DFT results

Q: What does r²SCAN+rVV10 give for the reaction O-H* + SiH(NMe2)3 → O-Si(NMe2)3* + H2 (SiH(NMe2)3 = tris(dimethylamino)silane) on methyl-functionalized amorphous SiO₂ (model of SiOCH) with 2.8 Si-CH₃/nm² and 1.4 OH/nm² (1.45 nm² cell) (remark: one patch of a glass that a learned potential made; the slab may have a lower form)?
A: The Si–O bond length of the newly formed bond in the product is 1.64 Å.